Simulation summary

## AlN(10-10) fully covered with Al-NH2 and N-H groups (one NH2 per top Al, one H per top N), N atom (in H7N3Ta; bonded to 2 H and Ta; one of 2 alike) of the adsorbed product of the step N-H* + N-Ta(NH2)4* → (N)2Ta(NH2)3* + NH3 (earlier: TaCl5 binds at N-H and loses Cl as HCl, then NH3 replaces the grafted group's Cl with NH2, releasing HCl (four times)), coverage 1.08 per nm²
PBEsol ΔSCF on r2SCAN+rVV10 geometries results
remark: its lab check passed, but had no case like this; one NH2 had gained or lost an atom beforehand, which the equation doesn't show; the product may have lower forms
N 1s binding energy (referenced to the vacuum level of the adsorbate-free surface, calibrated to one measured line): 402.34 eV
EB(N 1s) − EB(substrate N 1s): 1.40 eV